First-principles data

Q: What does r²SCAN give for the 96 O atoms in a-InGaZnO4 (cooling rate 270 K/ps) (defect-free, quenched sample 1) (remark: not checked against measurements; a learned potential made the glass)?
A: The initial-state ΔBE(O 1s), avg. of the 6 atoms bonded to 2 Ga + 1 Zn vs. avg. of all O is 0.03 eV, the initial-state ΔBE(O 1s), avg. of the 7 atoms bonded to 1 Ga + 2 Zn vs. avg. of all O is -0.28 eV, the initial-state ΔBE(O 1s), avg. of the 8 atoms bonded to 2 In + 1 Ga vs. avg. of all O is -0.13 eV, the initial-state ΔBE(O 1s), avg. of the 3 atoms bonded to 2 In + 2 Ga vs. avg. of all O is 0.33 eV, the avg. O 1s ΔBE vs. overall mean (initial state, 7 sites bonded to 2 In + 1 Ga + 1 Zn) is 0.36 eV and the initial-state ΔBE(O 1s), avg. of the 4 atoms bonded to 2 In + 1 Zn vs. avg. of all O is -0.16 eV.

Q: What does r²SCAN give for the 12 O atoms (those within 4 Å of the defect) at an O vacancy (charge +2; the missing O was bonded to 1 In, 1 Ga and 1 Zn; nearest metals In at 2.4 Å, Zn at 2.4 Å, Ga at 3.2 Å, Ga at 3.3 Å and In at 3.4 Å) in amorphous 1:3:2 indium-gallium-zinc oxide (remark: not checked against measurements; a learned potential made the glass; includes a lasting rearrangement of the glass; without the cell's charged background, about 0.2 eV higher per unit of positive charge)?
A: The average initial-state O 1s BE shift vs. the same atoms in the defect-free cell is 0.26 eV.